DFT results

| formula | case | functional | remark | smallest-magnitude principal value of the ²⁹Si hyperfine tensor [MHz] | median-magnitude eigenvalue of A(²⁹Si) [MHz] | largest-magnitude principal value of the ²⁹Si hyperfine tensor [MHz] |
|---|---|---|---|---|---|---|
| elemental silicon | complex formed by substitutional indium and iron in an interstitial position, charge +1, spin 2, about Cs symmetry, nucleus: Si with 4 Si at 2.36 Å, 5.93 Å from the atom with the most spin, mean of 2 alike | HSE06 | the isotropic part lacks core polarization | -2.56 | -2.61 | -4.64 |